Calculated properties

We ran r2SCAN+rVV10 on a C atom (bonded to 3 H and N; one of 2 alike) of intact adsorbed HNMe2 on pristine β-Si3N4(10-10) (θ = 0.76 nm⁻²) (remark: a bond of the surface opens) and found that its length of the C–H bond is 1.09 Å, its length of the C–N bond is 1.50 Å and its perpendicular height above the outermost heavy atom of the adsorbate-free substrate is 2.7 Å.
When a C atom (in C4H13HfO4; bonded to 3 H and O; C-O 1.44 Å) of reacted Hf(OMe)4 (turned into C4H13HfO4 (with H from the slab, on O)) on TMS-silylated amorphous SiO2 with 2.1 O-SiMe3 and 2.1 OH per nm² (θ = 0.69 nm⁻²) is calculated with r2SCAN+rVV10 (remark: one small patch, and a learned potential made the glass; the surface is metastable, as it has a lower form; other products may be lower), the length of the C–H bond is 1.09 Å and the perpendicular height above the outermost heavy atom of the adsorbate-free substrate is -1.7 Å.